Calculated properties

compound	space group	system	theory	remark	result
reactant complex of the gas-phase protolysis Ta((CH3)3CN)(N(CH3)2)3 + CH3OH → Ta((CH3)3CN)(N(CH3)2)2(CH3O) + HN(CH3)2	-	calculated as a singlet	r2SCAN-D4//ωB97X-D3(BJ)	not checked against measurements	enthalpy at 298 K relative to the separated reactants -27.8 kJ/mol
3C-SiC	F-43m	C-B pair (C_Si–B_Si), 3C polytype, charge 0, spin 1/2, about Cs symmetry, nucleus: Si with 4 C at 1.87 to 1.91 Å, 1.91 Å from the atom with the most spin, mean of 2 alike	PBEsol on HSE06 geometries	-	net spin on the atom (in its Voronoi cell) 0.011 electrons
the reactant complex of the gas-phase ligand exchange Zr(N(CH3)2)4 + Zn(C2H5)2 → Zr(N(CH3)2)3(C2H5) + Zn(N(CH3)2)(C2H5)	-	singlet	ωB97X-D3(BJ)	-	Zn-N distance (bond that the reaction forms) 2.31 Å; Zn-N Mayer bond order (bond that the reaction forms) 0.20
a-InGaO (In:Ga = 1:2)	-	In atom (bonded to 6 O at 2.10 to 2.38 Å), sample 8, generated by quenching, no defect introduced	HSE06 on r2SCAN geometries	such values missed their lab check, which had only other elements; a learned potential made the glass	quadrupole coupling C_Q of ¹¹⁵In 297 MHz
regular O atom (as a self-trapping site) near the interface of amorphous HfO2 on amorphous InGaZn4O7	-	2.3 Å into the amorphous InGaZn4O7 from interface 1, at a site bonded to 1 Ga + 1 In + 1 Zn, Fermi level at the VBM of amorphous InGaZn4O7	HSE06 hybrid DFT	one site in one model; not checked against measurements	formation energy from the neutral site as built (charge 0) 0.00 eV
the transition state of the gas-phase abstraction Ti(CH3)2Cp2 + CH3 → Ti(CH2)(CH3)Cp2 + CH4	-	doublet path	ωB97X-D3(BJ)	-	magnitude of the imaginary frequency 1661 cm-1; total Hirshfeld charge on the first reactant's atoms 0.02 e; net spin population on the first reactant's atoms 0.48
diffusion of the pair of substitutional Sb and a vacancy on Si sites along the coincidence interface of tetragonal WSi2(110) with Ti-terminated TiN(111)	-	coincidence-site match of 4:9 surface cells, θ = 0.2°, TiN strain 1.2%, 0.4%	RPBE	the same calculation in r2SCAN missed its lab check; an idealized interface	segregation energy from the same defect in bulk WSi2 (negative if bound) -1.00 eV
Si(100)-(2×1), with one OH and one H on each dimer, and every OH on the same side of the row	-	C atom (in a molecule with no bond to the surface; bonded to 2 H and 2 C; one of 2 alike) of intact adsorbed BuNH2, coverage 0.85 per nm²	r2SCAN on r2SCAN+rVV10 geometries	the surface is metastable, as it has a lower form	Bader charge of C (ground state) 0.09 e; Bader charge of C (with the core hole, counting its charge) -1.03 e; adsorbate's gain of Bader electrons with the core hole (which overstates the charge transfer) 0.07
Q³ α-cristobalite SiO2(101) surface (4.9 SiOH nm⁻²)	-	band of the twist of CH2 bonded to C and N (mixed with the rock of CH3 bonded to C; wag of CH2 bonded to C and N; 6 modes per cell) at the reacting site after the step O-H* + Hf(NEt2)4 → O-Hf(NEt2)3* + HNEt2, slab model with a cell area of 1.6 nm²	DFT (PBEsol)	such values missed their lab check in r2SCAN+rVV10; the product may have lower forms	harmonic wavenumber (intensity-weighted mean) 1264 cm-1
Mo	Im-3m	brittle cleavage along a (100) sheet of Mn solutes occupying Mo lattice sites, Mn coverage 2.52 atoms nm⁻² or 1 per 4 primitive 1×1 cells, no net cell charge, cleavage through a 1.58 Å interlayer gap	PBEsol on rescaled r2SCAN geometries	the same calculation in r2SCAN missed its lab check; may be of another magnetic state	change in the relaxed work of separation per Mn atom (its segregation energy from the crystal to the new surface, negative if it embrittles) -0.89 eV; relative change in the relaxed work of separation (from the pure crystal's) -5.1 %
a-InGaO (In:Ga = 1:5)	-	60 Ga atoms, sample 3, generated by quenching, no defect introduced	r2SCAN meta-GGA	not checked against measurements; a learned potential made the glass	standard deviation over atoms of the initial-state Ga 1s shift 0.26 eV; lowest initial-state Ga 1s binding-energy shift (relative to their mean) -0.65 eV; highest initial-state Ga 1s binding-energy shift (relative to their mean) 0.69 eV
amorphous In-Ga-Zn oxide (In:Ga:Zn = 10:1:1)	-	In atom (bonded to 5 O and 1 H; to 5 O without the defect; 2.20 Å from the defect) at interstitial H (charge -1; as H on metal; nearest metals In at 1.9 Å, In at 2.2 Å, Ga at 2.9 Å, Zn at 2.9 Å and In at 3.1 Å)	HSE06 on r2SCAN geometries	such values missed their lab check, which had only other elements; a learned potential made the glass; usually not the lowest form at this charge	quadrupole coupling C_Q of ¹¹⁵In -196 MHz
Ti-doped Zn2SnO4 (P4122) with 6.25% of the Sn sites substituted (7.7×10²⁰ cm⁻³)	-	neutral dopants on a regular lattice, r2SCAN cell of the dopant-free crystal, SOC off	LAK on r2SCAN geometries	the same calculation in HSE06 missed its lab check	computed change in the band gap on doping (between the host-like band edges) 0.079 eV
Ge(111), with one Cl on each top Ge atom, after adsorbing 4.8 Cl per nm²	-	removal of one surface atom as GeCl2(g), 1.25 nm² cell	rev-vdW-DF2//r2SCAN+rVV10	not checked against measurements; a rebuilt layer, which a real surface needn't reach; an upper bound	removal energy (at the easiest site found, with any ligands taken from the surface) 1.22 eV
F on O's site in amorphous InGaZnO4 of low density (5.53 g/cm³)	-	at an O site originally bonded to Zn at 1.82 Å, Ga at 1.90 Å, In at 2.21 Å, In at 2.49 Å	HISS	a learned potential made the glass; not checked against measurements; one site in one model	Fermi level, counted upwards from the conduction band minimum, at which the ion takes two electrons and parts into a neutral O vacancy and a distant ion (charge +1) -0.02 eV
amorphous Al2O3 with 7.2 OH per nm²	-	N atom (in a molecule with no bond to the surface; bonded to 2 C and Si; accepting an H bond from O) of intact adsorbed SiH3(NiPr2), coverage 0.90 per nm²	r2SCAN ΔSCF on r2SCAN+rVV10 geometries	its lab check passed, but had no case like this; one small patch, and a learned potential made the glass; the surface is metastable, as it has a lower form	core-level N 1s binding energy (from the vacuum level of the adsorbate-free surface, calibrated to one measured line) 403.65 eV
isolated Fe adatom at the B-type step (triangular microfacet) on Ag(111)	-	-	DFT (PBEsol)	the same calculation in r2SCAN+rVV10 missed its lab check on metal adatoms	adsorption energy at the step's foot, from the free atom (negative if bound) -3.512 eV
IrAl	Pm-3m	random distribution of interstitial nitrogen, defect-to-lattice-site ratio 11.8:100, initialized at the site selected by a machine-learned force field	r2SCAN on PBEsol geometries	the interstitials may not be on their most stable site; many interstitials left their starting site	density of states at the Fermi level 0.21 states/(eV atom)
clean (010) surface of β-Ga2O3	-	surface Ga atom (bonded to 3 O, and to Cl of the adsorbate; level with the adsorbate-free surface's top heavy atom) beside reacted BCl3 (split into BCl2 (on Ga and O) and Cl (on Ga)), adsorbed at a surface density of 0.73 × 10¹⁴ per cm²	r2SCAN ΔSCF on r2SCAN+rVV10 geometries	its lab check passed, but had no case like this; the surface is metastable, as it has a lower form; its calibration, in a metal, may not carry over; other products may be lower	core-level Ga 2p3/2 binding energy (from the vacuum level of the adsorbate-free surface, calibrated to one measured line) 1124.18 eV
wurtzite ZnO, clean (10-10) surface	-	ordered monolayer of the carboxylic acid C13H26O2 (R-COOH → RCOO* + H*, R = dodecyl, H* on a surface anion), molecules packed at 2.98 per nm², 1 to a cell	rev-vdW-DF2	-	number of gauche bonds in the tails 0 per cell; mean number of bonds to the surface 2 per molecule; mean bond length from the molecule's O to the surface's Zn 2.01 Å
baddeleyite-type HfO2	-	S-Al pair (S_O–Al_Hf), charge 0, spin 1/2, on the O site with 3 Hf at a mean 2.08 Å, about C1 symmetry, nucleus: Hf with 6 O at 2.04 to 2.24 Å and 1 S at 2.71 Å, 2.71 Å from the atom with the most spin	r2SCAN on HSE06 geometries	this charge is never the stable one; the isotropic part lacks core polarization	isotropic ¹⁷⁷Hf hyperfine coupling a 37.5 MHz; axial ¹⁷⁷Hf hyperfine coupling b (A∥ = a + 2b) 7.55 MHz
ZrSi2	Cmcm	Pt migration by the vacancy mechanism, on Zr's site, paired with a vacancy of Zr, axes c < a < b, rich limits set by the pure elements or spontaneous vacancies, ignoring other compounds	r2SCAN meta-GGA	this method missed its lab check; diffusion in real samples may be far faster	activation energy of diffusion with equilibrium vacancies (Zr-rich) 6.53 eV; activation energy of diffusion with equilibrium vacancies (Si-rich) 4.94 eV
2-atom rhenium nucleus on the clean GaN(10-10) surface	-	without surface reaction	r2SCAN+rVV10	this method missed its lab check; rests on an intact structure that is metastable against reacting with the surface	energy of the heaped or upright form less the flat-lying form 1.38 eV
free-standing (010) slab of polar orthorhombic (Pca21) ZrO2 with 6 cation layers	-	polar axis along c, 2×1 supercell, clean surfaces, 2 Gd substituting for Zr in the outermost cation layer, 1 O vacancy, both per 54 Å² supercell	r2SCAN+rVV10	not checked against measurements	mean effective coordination number of Gd 5.0; mean bond length of Gd 2.224 Å; mean Bader charge of Gd 2.06 e; shortest distance from Gd to Gd 3.58 Å; shortest distance from Gd to O vacancy 2.10 Å; mean change in the bond vectors far from the dopants 0.02 Å
gas-phase dissociative ionization e⁻ + Sn(OH)(iPr-amd) → Sn(iPr-amd)⁺ + OH + 2 e⁻	-	iPr-amd: N,N'-diisopropylacetamidinato	r2SCAN-D4//ωB97X-D3(BJ)	not checked against measurements	thermochemical threshold energy at 0 K 9.46 eV
a 6-atom Al cluster on TiN(111), with a full layer of F in the places of the next N	-	lowest heaped or upright form	r2SCAN+rVV10	an idealized termination	shortest Al-Al distance within the cluster 2.54 Å; shortest distance to a surface F atom 1.94 Å; net Hirshfeld spin moment on the cluster 0.1 μB; adhesion energy against the free cluster frozen in this shape (positive if bound) 0.68 eV
Al3Sc	Pm-3m	L12 structure, in biaxial tension in (111), equal strains in the plane, free along its normal	r2SCAN meta-GGA	-	biaxial modulus (at small strain) 234 GPa
RhCl2(a) → RhCl(a) + Cl(a) on the Rh(211) surface with a preadsorbed phosphorus density of 3.7 atoms/nm²	-	periodic surface cell of 1.07 square nanometres	harmonic transition-state theory on optB88-vdW//rev-vdW-DF2	the same calculation in rev-vdW-DF2 missed its lab check on clean surfaces' barriers	log10 of the forward rate constant in s⁻¹ (200 °C) 11.8; log10 of the forward rate constant in s⁻¹ (300 °C) 11.9; log10 of the forward rate constant in s⁻¹ (400 °C) 12.0; log10 of the backward rate constant in s⁻¹ (300 °C, per site at unit coverages) 8.1
TaB2	P6/mmm	F interstitial, p(F2) = 1 bar, compound formation neglected	r2SCAN meta-GGA	not checked against measurements; the real crystal is probably full of vacancies, unlike this ideal one	log10 of the solubility in F atoms per host atom (100 °C) -49.1; log10 of the solubility in F atoms per host atom (400 °C) -29.3; log10 of the solubility in F atoms per host atom (800 °C) -20.0
Si dangling bond (backed by two Si and one O) with added CH3 near the interface of SiO2 on Si0.75Ge0.25(001) strained to Si	-	0.8 Å from interface 2 on the Si0.75Ge0.25 side	HISS	one site in one model; the site was built around H, so may be tight; a lower structure may be missing; its depth differs with its charge; not checked against measurements	passivation reaction energy (negative if exothermic) exchanging atoms with graphite and H2 molecules (Fermi level at mid-gap of Si0.75Ge0.25) -0.78 eV; passivation reaction energy (negative if exothermic) from CH4, releasing 1/2 H2 (Fermi level at mid-gap of Si0.75Ge0.25) 0.67 eV
amorphous In-Ga-Zn-O (In:Ga:Zn = 1:3:2)	-	Ga atom (neighbours O at 1.83, 1.89 and 1.93 Å; H at 1.55 Å; nearest metal Ga at 3.11 Å; 1.55 Å from the defect) at an O vacancy with one H 3.8 Å away (charge -1; as H on metal; the missing O was bonded to 3 Ga; the metals nearest to the vacant site are Ga at 1.4 Å, In at 2.1 Å, Zn at 2.4 Å, Ga at 3.3 Å and Ga at 3.4 Å)	LAK ΔSCF on r2SCAN geometries	not checked against measurements; a learned potential made the glass; metals trap two of the electrons, and in HSE06 such forms are almost never as stable as charge +1; without the cell's charged background, about 0.2 eV higher per unit of positive charge	core-level Ga 2p binding-energy shift (relative to its element's mean in the defect-free film) -0.25 eV
AlAs:C (F-43m, N_C = 6.8×10²⁰ cm⁻³, 3.12% of As sites)	-	neutral dopants on a regular lattice, r2SCAN cell of the dopant-free crystal, SOC off	LAK on r2SCAN geometries	not checked against measurements	number of free holes per dopant 1